Simulation summary

According to AM05, O substituting for N (site 3 of 4) in Hf3Ti5N8 (space group R-3m) (12.5% O) has a density of states within about 0.4 eV of the Fermi level of 0.403 states/eV per atom.
At the vdW-DF-cx level, InPd4BiSb2 (indium palladium bismuth antimonide) (space group #44) shows a density of states within about 0.4 eV of the Fermi level of 0.467 states/eV per atom.
According to DFT-LDA, a slab cut parallel to the (10-10) plane of YNi2Ge (yttrium nickel germanide) (approximately 10 Å thick, indexed in the ordered unit cell, with Au on the outermost Ni sites) has a computed band gap of 0.00 eV.
According to r2SCAN-L, Ba2TiRuO6 (barium titanium ruthenium oxide) (space group #123) has a density of states within about 0.4 eV of the Fermi level of 0.374 states/eV per atom.
According to HSE06 hybrid DFT, the point defect Mn_Fe in Cs2RbFeF6 (cesium rubidium iron fluoride) (space group #225) (1 out of 4) (remark: doubtful: it includes the strain energy of another functional's geometry) has a substitution energy of -0.03 eV.
At the r2SCAN meta-GGA level, the point defect Ge_Cd⁰ in Ag2CdGeTe4 (space group #82) (32 atoms per supercell, pure elements as reference) shows a formation energy of 1.79 eV.
According to r2SCAN meta-GGA, K2AgAuS2 (space group C2/m) has a volume of 26.9 Å³ per atom.
According to DFT (PBEsol), a (11-20) slab of Co-Ag compound Co3Ag (space group #187) (slab thickness = 6.4 Å) has a net magnetic moment of 1.29 μB per atom.
According to DD-RSH-CAM, a neutral K-on-Na antisite (site 1 of 2) in KNa4I5 (space group Immm) (30-atom cell) has a computed widest gap near the Fermi level of 6.043 eV and a computed gap between filled and empty levels of 6.043 eV.
According to r2SCAN meta-GGA, the point defect Al_In (site 1 of 3) in Rh-Ni-In compound Rh4NiIn5 (space group #123) (1 out of 20) has a substitution energy of -0.89 eV.
At the WC level, a (110) slab of Cs2NaScH6 (cesium sodium scandium hydride) (space group #225) (slab thickness = 9.4 Å) shows an electron affinity of 2.33 eV.
At the PBEsol+DMFT level, LaNiO3 (lanthanum nickel oxide) (space group #167) shows a largest lasting moment of a d shell in the paramagnet of 0.574 μB and a largest instantaneous moment of a d shell of 1.355 μB.
At the r2SCAN meta-GGA level, a free-standing 2D crystal of SnZnSe2 (tin zinc selenide) (space group #186) (1-layer-thick film) (remark: doubtful: it includes the strain energy of another functional's geometry) shows a formation energy of -0.49 eV per atom.
At the DFT (PBEsol) level, the point defect Pb_Pt in L1₁-ordered CuPt (1 out of 16) shows a density of states within about 0.4 eV of the Fermi level of 0.508 states/eV per atom.
At the r2SCAN+SOC level, the tungsten diboride(11-20) surface (space group #166) (slab thickness = 7.5 Å) shows a density of states within about 0.2 eV of the Fermi level of 0.420 states/eV per atom.
At the r2SCAN+D3(BJ) level, the ordered K2.5Li0.5Sb(10-10) surface (space group #166) (slab thickness = 5.1 Å) shows a surface energy of 0.34 J/m².
According to MACE-MPA-0 (machine-learned potential), ErS (space group Fm-3m) (remark: not the ground state) has a formation energy of -1.96 eV per atom.
According to DFT-LDA, the point defect Fe_Ge in A15 GeMo3 (space group #223) (1 out of 8) (remark: doubtful: the run may have ended in a false, metastable or unconverged electronic or spin state) has a density of states within about 0.4 eV of the Fermi level of 0.616 states/eV per atom, a net spin moment of the cell of 0.000 μB and a largest spin moment on one atom of 0.000 μB.
According to r2SCAN meta-GGA, Ti4WN5 (titanium tungsten nitride) (space group #69) has a density of states within about 0.4 eV of the Fermi level of 0.451 states/eV per atom.
At the r2SCAN meta-GGA level, the point defect Pt_Pd (next to 8 Pd and 4 Ta) in Ta-Pd-Bi compound TaPd6Bi (space group #123) (1 out of 24) shows a lattice constant a of 3.999 Å, a lattice constant c of 8.175 Å, a mean distance from the doped site to its 12 nearest neighbours of 2.767 Å and a change in volume per atom of 0.091 %.
According to DFT (PBEsol), MgPbSe2 (magnesium lead selenide) (space group #2) has a computed widest gap near the Fermi level of 0.588 eV and a computed gap between filled and empty levels of 0.588 eV.
According to DFT (PBEsol), a (10-11) slab of Pt-Ag compound Pt7Ag6 (space group #166) (slab thickness = 13.5 Å) has a density of states within about 0.2 eV of the Fermi level of 0.581 states/eV per atom.
According to r2SCAN meta-GGA, Cu substituting for Ir in Ta4Ir (space group I4/m) (1 in 5) has a density of states within about 0.4 eV of the Fermi level of 0.681 states/eV per atom.
According to r2SCAN meta-GGA, As substituting for Ge (next to 3 Ge and 1 Sn) in Sn5Ge3Si4 (space group P3m1) (1 in 9) has a lattice constant a of 4.210 Å, a lattice constant c of 20.94 Å, a mean distance from the doped site to its 4 nearest neighbours of 2.623 Å and a change in volume per atom of 0.203 %.
According to r2SCAN meta-GGA, the point defect Si_As in AsS2Sc4 (space group #11) (1 out of 4) has a density of states within about 0.4 eV of the Fermi level of 0.567 states/eV per atom.
At the r2SCAN meta-GGA level, a (11-20) slab of Cu-Al compound Cu6Al (space group #166) (slab thickness = 6.5 Å) (remark: doubtful) shows a density of states within about 0.2 eV of the Fermi level of 0.191 states/eV per atom.
At the GW (G₀W₀@r2SCAN) level, the point defect Si_B in B2GeMnO6 (space group #148) (1 out of 8) (remark: doubtful) shows a computed widest gap near the Fermi level of 2.097 eV.
According to r2SCAN meta-GGA, In2Te (indium telluride) (space group #164) has a density of states within about 0.4 eV of the Fermi level of 0.293 states/eV per atom.
According to r2SCAN meta-GGA, the BBa2Ge2Ir2(010) surface (space group #12) (slab thickness = 10.7 Å) has a mean distance to the nearest neighbour of 2.401 Å, a distance between the film's outermost nuclei of 9.007 Å and a shortest distance between two atoms of 1.930 Å.
According to r2SCAN meta-GGA, the point defect Zn_In (site 3 of 4) in ScIn4AlN6 (scandium indium aluminum nitride) (space group #156) (1 out of 16) has a lattice constant a of 3.446 Å, a lattice constant c of 16.76 Å, a mean distance from the doped site to its 4 nearest neighbours of 2.040 Å and a change in volume per atom of -1.094 %.
According to HSE06 hybrid DFT, the Ag3Ba2S2Se2(100) surface (space group #139) (slab thickness = 9.5 Å) has a computed band gap of 0.00 eV.
At the r2SCAN meta-GGA level, a (100) slab of Au-Cu compound Au13Cu2 (space group #2) (slab thickness = 9.9 Å) shows a surface energy of 1.07 J/m².